Computed values

* orthorhombic YTi2Ge4 [No. 71], lattice fixed to that of YSc2Ge4: DFT-HSE06 density of states within about 0.2 eV of the Fermi energy 0.510 states/eV per atom
* trigonal Ni2AgCuSn4 [No. 164]: DFT-PBEsol density of states within about 0.2 eV of the Fermi energy 0.408 states/eV per atom, shear modulus (VRH average) 39.32 GPa, Young's modulus (Voigt–Reuss–Hill average) 104.8 GPa, elastic constant C11 142.9 GPa, elastic constant C12 91.41 GPa, elastic constant C13 76.20 GPa
* tetragonal TaRu [No. 123], 8 GPa: LAK density of states within about 0.2 eV of the Fermi energy 0.873 states/eV per atom, average band velocity magnitude at EF 5.146 10⁵ m/s
* monoclinic Ba4PtOI2 [No. 10]: DFT-r2SCAN density of states within about 0.2 eV of the Fermi energy 0.427 states/eV per atom
* tetragonal ScRhGeAl4 [No. 123]: DFT (LDA) density of states within about 0.2 eV of the Fermi energy 0.330 states/eV per atom
* monoclinic Ag2CuIn2 [No. 12]: SOGGA density of states within about 0.2 eV of the Fermi energy 0.290 states/eV per atom
* Si4CN3 [Cmmm]: DFT-HSE06 density of states within about 0.2 eV of the Fermi energy 0.208 states/eV per atom
* TiCu2Ga [Fm-3m]: DFT-r2SCAN density of states within about 0.2 eV of the Fermi energy 0.389 states/eV per atom, average band velocity magnitude at EF 5.395 10⁵ m/s, shear modulus (VRH average) 51.83 GPa, Young's modulus (Voigt–Reuss–Hill average) 139.4 GPa, elastic constant C11 175.2 GPa, elastic constant C12 137.0 GPa